Computed values

BaSrNbZrO6 (space group Pmmm, orthorhombic) / DFT (r2SCAN) / heat of formation -3.37 eV per atom
MgHg4S5 (space group I-4), +1.5% uniaxial strain along [110] / PET-MAD-S 1.6+D3(BJ) (machine-learned potential) / cell volume per atom 25.1 A^3/atom